Simulation summary

a-HfO2 slab with 6.7 surface OH per nm², reaction C2H5S* + H2O → EtSH + OH* at a full inhibitor layer of ethanethiol (bound by EtSH + OH* → C2H5S* + H2O; 3.3 per nm²), 1.19 nm² surface unit cell, gas-phase pressure of 10 Pa by transition-state theory on HSE06-D3(BJ)//r2SCAN+rVV10 (remark: r2SCAN+rVV10 missed its lab check on layers' densities and losses; one patch of a glass that a learned potential made; the reference surface relaxed to a lower form; the saddle may be that of another motion) => log₁₀ of the net reaction rate per surface site (s⁻¹) at 150 °C, side reactions ignored -1.0, log₁₀ of the net reaction rate per surface site (s⁻¹) at 250 °C, side reactions ignored -0.8, log₁₀ of the net reaction rate per surface site (s⁻¹) at 350 °C, side reactions ignored -0.7, log₁₀ of the net reaction rate per surface site (s⁻¹) at 450 °C, side reactions ignored -0.6